Computed values

According to r2SCAN, Ti₂RhGa (F4̄3m, No. 216) has a Ti 3d PDOS at EF (states/eV/Ti atom) of 0.90, a Rh 4d PDOS at EF (states/eV/Rh atom) of 0.40, a Ga 4s PDOS at EF (states/eV/Ga atom) of 0.008 and a Ga 4p PDOS at EF (states/eV/Ga atom) of 0.086. According to r2SCAN, Co2Ga3 (P-3m1) has a Co 3d PDOS at EF (states/eV/Co atom) of 1.16, a Ga 4s PDOS at EF (states/eV/Ga atom) of 0.024 and a Ga 4p PDOS at EF (states/eV/Ga atom) of 0.19. According to r2SCAN, Ni₂In₂Ga (Immm, No. 71) has a Ni 3d PDOS at EF (states/eV/Ni atom) of 0.52, an In 5s PDOS at EF (states/eV/In atom) of 0.062, an In 5p PDOS at EF (states/eV/In atom) of 0.23, a Ga 4s PDOS at EF (states/eV/Ga atom) of 0.073 and a Ga 4p PDOS at EF (states/eV/Ga atom) of 0.20. According to r2SCAN, ZnGa2Sn2 (P4/mbm) has a Zn 3d PDOS at EF (states/eV/Zn atom) of 0.008, a Ga 4s PDOS at EF (states/eV/Ga atom) of 0.063, a Ga 4p PDOS at EF (states/eV/Ga atom) of 0.40, a Sn 5s PDOS at EF (states/eV/Sn atom) of 0.069 and a Sn 5p PDOS at EF (states/eV/Sn atom) of 0.41. According to r2SCAN, Y12Pd5In (Immm) has an Y 4d PDOS at EF (states/eV/Y atom) of 0.89, a Pd 4d PDOS at EF (states/eV/Pd atom) of 0.13, an In 5s PDOS at EF (states/eV/In atom) of 0.012 and an In 5p PDOS at EF (states/eV/In atom) of 0.35. According to r2SCAN, HfZrIr₆ (P4/mmm, No. 123) has a Hf 5d PDOS at EF (states/eV/Hf atom) of 0.35, a Zr 4d PDOS at EF (states/eV/Zr atom) of 0.27 and an Ir 5d PDOS at EF (states/eV/Ir atom) of 0.63. At the r2SCAN level, Mg6Rh5Ag (Cmmm) shows a Rh 4d PDOS at EF (states/eV/Rh atom) of 0.55 and an Ag 4d PDOS at EF (states/eV/Ag atom) of 0.042. According to r2SCAN, CuInGa (P4/nmm, No. 129) has a Cu 3d PDOS at EF (states/eV/Cu atom) of 0.082, an In 5s PDOS at EF (states/eV/In atom) of 0.070, an In 5p PDOS at EF (states/eV/In atom) of 0.30, a Ga 4s PDOS at EF (states/eV/Ga atom) of 0.089 and a Ga 4p PDOS at EF (states/eV/Ga atom) of 0.30. According to r2SCAN, BaCu2Sb2 (C2/m) has a Ba 5d PDOS at EF (states/eV/Ba atom) of 0.19, a Cu 3d PDOS at EF (states/eV/Cu atom) of 0.079, a Sb 5s PDOS at EF (states/eV/Sb atom) of 0.028 and a Sb 5p PDOS at EF (states/eV/Sb atom) of 0.37. At the r²SCAN+rVV10 level, CuSnGeTe3 (P21/m) shows a Cu 3d PDOS at EF (states/eV/Cu atom) of 0.26, a Sn 5s PDOS at EF (states/eV/Sn atom) of 0.13, a Sn 5p PDOS at EF (states/eV/Sn atom) of 0.16, a Ge 4s PDOS at EF (states/eV/Ge atom) of 0.25, a Ge 4p PDOS at EF (states/eV/Ge atom) of 0.11 and a Te 5s PDOS at EF (states/eV/Te atom) of 0.010. At the r2SCAN level, ZrPdCuAl (P-6m2) shows a Zr 4d PDOS at EF (states/eV/Zr atom) of 1.25, a Pd 4d PDOS at EF (states/eV/Pd atom) of 0.20, a Cu 3d PDOS at EF (states/eV/Cu atom) of 0.18 and an Al 3p PDOS at EF (states/eV/Al atom) of 0.50. At the r2SCAN level, Gd₃Mg₃TlIn₂ (P6̄2m, No. 189) shows a Gd 5d PDOS at EF (states/eV/Gd atom) of 0.21, a Gd 4f PDOS at EF (states/eV/Gd atom) of 0.013, a Tl 6s PDOS at EF (states/eV/Tl atom) of 0.003, a Tl 6p PDOS at EF (states/eV/Tl atom) of 0.089, an In 5s PDOS at EF (states/eV/In atom) of 0.002 and an In 5p PDOS at EF (states/eV/In atom) of 0.11.